Computed values

Task: estimate the DFT-r2SCAN result for an In atom (neighbours O at 2.11, 2.16, 2.18, 2.18 and 2.37 Å; H at 1.83 Å; nearest metal Zn at 3.09 Å; 1.83 Å from the defect) at interstitial H (charge -1; as H on metal; nearest metals In at 1.8 Å, Ga at 2.2 Å, Zn at 2.6 Å, Zn at 2.7 Å and Ga at 2.9 Å) in amorphous In-Ga-Zn oxide (In:Ga:Zn = 5:1:6) (remark: such values missed their lab check, which had only other elements; a learned potential made the glass; usually not the lowest form at this charge; the sign means little, as η is near 1).
Answer: quadrupole coupling C_Q of ¹¹⁵In -218 MHz and field-gradient asymmetry η 0.91

Q: What does LAK on r²SCAN geometries give for an In atom (bonded to 5 O and 1 H; to 6 O without the defect; 2.20 Å from the defect) at an O vacancy holding one H (charge +1; as H on metal; the missing O was bonded to 4 In; nearest metals In at 2.1 Å, In at 2.2 Å, In at 2.4 Å, In at 2.8 Å and Zn at 3.7 Å) in amorphous In-Zn-O with In:Zn = 2:1 (remark: such values missed their lab check, which had only other elements; a learned potential made the glass; the structure isn't a minimum in HSE06)?
A: The quadrupole coupling C_Q of ¹¹⁵In is 295 MHz.

Task: estimate the HSE06 on r²SCAN geometries result for an In atom (with a share of the trapped electrons; neighbours O at 2.01, 2.16 and 2.19 Å; nearest metal In at 2.74 Å; 4.03 Å from the defect) at interstitial H (charge -1; as a hydroxyl; nearest metals In at 2.6 Å, In at 2.7 Å, In at 2.7 Å, In at 3.0 Å and In at 3.1 Å) in amorphous In-Ga-Zn oxide (In:Ga:Zn = 4:1:1) (remark: such values missed their lab check, which had only other elements; a learned potential made the glass; it may ionize in a larger cell; metals trap two of the electrons, and in HSE06 such forms are almost never as stable as charge +1).
Answer: quadrupole coupling C_Q of ¹¹⁵In -467 MHz and field-gradient asymmetry η 0.32

Task: estimate the HSE06 on r²SCAN geometries result for an In atom (bonded to 6 O; 3.24 Å from the defect) at interstitial H (charge -1; as H on metal; nearest metals Ga at 1.5 Å, Ga at 2.6 Å, Ga at 2.6 Å, In at 2.9 Å and Zn at 3.2 Å) in amorphous mixed oxide of indium, gallium and zinc in the atomic proportions 1:4:1 (remark: such values missed their lab check, which had only other elements; a learned potential made the glass; usually not the lowest form at this charge; includes a lasting rearrangement of the glass).
Answer: quadrupole coupling C_Q of ¹¹⁵In 188 MHz

Task: estimate the DFT-r2SCAN result for an In atom (bonded to 6 O; 3.63 Å from the defect) at an O vacancy (charge 0; the missing O was bonded to 1 In and 2 Ga; nearest metals Ga at 1.2 Å, In at 2.2 Å, Ga at 2.6 Å, Ga at 2.8 Å and Ga at 3.5 Å) in amorphous In-Ga-O with In:Ga = 1:2 (remark: such values missed their lab check, which had only other elements; a learned potential made the glass; the sign means little, as η is near 1).
Answer: quadrupole coupling C_Q of ¹¹⁵In 194 MHz and field-gradient asymmetry η 0.92

Task: estimate the DFT-r2SCAN result for an In atom (bonded to 5 O; 2.52 Å from the defect) at an O vacancy with one H 2.6 Å away (charge -1; as H on metal; the missing O was bonded to 4 In; the metals nearest to the vacant site are In at 1.8 Å, In at 2.1 Å, In at 2.3 Å, In at 3.0 Å and In at 3.9 Å) in amorphous In2O3 (remark: such values missed their lab check, which had only other elements; a learned potential made the glass; it may ionize in a larger cell; metals trap two of the electrons, and in HSE06 such forms are almost never as stable as charge +1).
Answer: quadrupole coupling C_Q of ¹¹⁵In -187 MHz and field-gradient asymmetry η 0.49

Q: What does r²SCAN with semicore states give for an In atom (bonded to 6 O at 2.09 to 2.30 Å) in amorphous In-Zn-O with In:Zn = 1:1 (quenched sample no. 6, free of defects) (remark: such values missed their lab check, which had only other elements; a learned potential made the glass)?
A: The quadrupole coupling C_Q of ¹¹⁵In is -162 MHz.

Q: What does DFT-r2SCAN give for an In atom (bonded to 7 O; 3.62 Å from the defect) at an O vacancy (charge 0; the missing O was bonded to 3 In and 1 Zn; nearest metals In at 2.0 Å, In at 2.2 Å, In at 2.5 Å, Zn at 3.3 Å and In at 3.5 Å) in amorphous In-Zn-O with In:Zn = 5:1 (remark: such values missed their lab check, which had only other elements; a learned potential made the glass; it may ionize in a larger cell; the sign means little, as η is near 1)?
A: The quadrupole coupling C_Q of ¹¹⁵In is 176 MHz and the field-gradient asymmetry η is 0.91.

Task: estimate the LAK on r²SCAN geometries result for an In atom (bonded to 6 O at 2.08 to 2.28 Å) in amorphous mixed oxide of indium, gallium and zinc in the atomic proportions 3:2:1 (quenched sample no. 8, free of defects) (remark: such values missed their lab check, which had only other elements; a learned potential made the glass).
Answer: quadrupole coupling C_Q of ¹¹⁵In 198 MHz

Q: What does HSE06 on r²SCAN geometries give for an In atom (bonded to 5 O; 3.01 Å from the defect) at interstitial H (charge -1; as H on metal; nearest metals In at 1.9 Å, In at 2.0 Å, In at 3.0 Å, Zn at 3.5 Å and Zn at 3.6 Å) in amorphous In-Ga-Zn oxide (In:Ga:Zn = 2:1:3) (remark: such values missed their lab check, which had only other elements; a learned potential made the glass; usually not the lowest form at this charge; includes a lasting rearrangement of the glass; the sign means little, as η is near 1)?
A: The quadrupole coupling C_Q of ¹¹⁵In is -210 MHz.

Task: estimate the LAK on r²SCAN geometries result for an In atom (bonded to 6 O; 3.03 Å from the defect) at interstitial H (charge -1; as a hydroxyl; nearest metals In at 2.6 Å, In at 2.6 Å, Ga at 2.8 Å, Ga at 2.9 Å and In at 2.9 Å) in amorphous In-Ga oxide (In:Ga = 2:1) (remark: such values missed their lab check, which had only other elements; a learned potential made the glass; it may ionize in a larger cell; metals trap two of the electrons, and in HSE06 such forms are almost never as stable as charge +1; includes a lasting rearrangement of the glass).
Answer: quadrupole coupling C_Q of ¹¹⁵In 264 MHz

Task: estimate the r²SCAN with semicore states result for an In atom (bonded to 5 O at 2.02 to 2.27 Å) in amorphous In-Ga-O with In:Ga = 3:1 (quenched sample no. 5, free of defects) (remark: such values missed their lab check, which had only other elements; a learned potential made the glass).
Answer: quadrupole coupling C_Q of ¹¹⁵In -159 MHz

Task: estimate the LAK on r²SCAN geometries result for an In atom (neighbours O at 2.14, 2.15, 2.26 and 2.32 Å; H at 1.73 Å; nearest metal Zn at 3.08 Å; 1.73 Å from the defect) at an O vacancy with one H 2.9 Å away (charge -1; as H on metal; the missing O was bonded to 2 In, 1 Ga and 1 Zn; the metals nearest to the vacant site are Ga at 1.6 Å, In at 1.9 Å, Zn at 2.3 Å, In at 2.3 Å and Zn at 3.0 Å) in amorphous In-Ga-Zn oxide (In:Ga:Zn = 2:1:1) (remark: such values missed their lab check, which had only other elements; a learned potential made the glass; it may ionize in a larger cell; metals trap two of the electrons, and in HSE06 such forms are almost never as stable as charge +1).
Answer: quadrupole coupling C_Q of ¹¹⁵In -415 MHz and field-gradient asymmetry η 0.19

Q: What does DFT-r2SCAN give for an In atom (bonded to 5 O; 2.92 Å from the defect) at interstitial H (charge -1; as a hydroxyl; nearest metals Zn at 2.4 Å, Zn at 2.5 Å, In at 2.7 Å, In at 2.9 Å and In at 3.0 Å) in amorphous mixed oxide of indium, gallium and zinc in the atomic proportions 2:1:2 (remark: such values missed their lab check, which had only other elements; a learned potential made the glass; it may ionize in a larger cell; metals trap two of the electrons, and in HSE06 such forms are almost never as stable as charge +1; includes a lasting rearrangement of the glass)?
A: The quadrupole coupling C_Q of ¹¹⁵In is 283 MHz and the field-gradient asymmetry η is 0.72.

Q: What does HSE06 on r²SCAN geometries give for an In atom (bonded to 6 O; 3.91 Å from the defect) at an O vacancy holding one H (charge +1; as H on metal; the missing O was bonded to 1 In, 1 Ga and 1 Zn; nearest metals Zn at 1.8 Å, In at 2.0 Å, Ga at 2.5 Å, Ga at 3.3 Å and In at 3.7 Å) in amorphous phase of InGaZnO₄ (3 K/ps quench) (remark: such values missed their lab check, which had only other elements; a learned potential made the glass; the sign means little, as η is near 1)?
A: The quadrupole coupling C_Q of ¹¹⁵In is 85 MHz.

Task: estimate the HSE06 on r²SCAN geometries result for an In atom (bonded to 6 O; 3.57 Å from the defect) at an O vacancy (charge +2; the missing O was bonded to 1 In and 2 Ga; nearest metals Ga at 2.1 Å, Ga at 2.2 Å, In at 2.8 Å, In at 3.4 Å and In at 3.5 Å) in amorphous In-Ga-Zn oxide (In:Ga:Zn = 3:1:1) (remark: such values missed their lab check, which had only other elements; a learned potential made the glass; the sign means little, as η is near 1).
Answer: quadrupole coupling C_Q of ¹¹⁵In 180 MHz